First-principles data

Q: What does HSE06-D3(BJ)//r2SCAN+rVV10 give for the reaction Zr(Me2amd)2* + 2 F* → Zr vacancy + ZrF2(Me2amd)2(g) (Me2amd = N,N'-dimethylacetamidinate) at a top Zr atom (originally bonded to 6 F; already out on the surface, 6.4 Å from its lattice site) on fluorine-terminated m-ZrO2(-111) with a F surface density of 18.0 nm⁻² (in a rebuilt form of the surface, 1.33 nm² cell) (remark: not checked against measurements; includes a rearrangement of the surface; the last uptake includes an O atom's return to its site; the surface has many rebuilt forms, and lower ones may exist; the surface is metastable, as it has a lower form)?
A: The energy change on desorption of the etch product is 4.05 eV.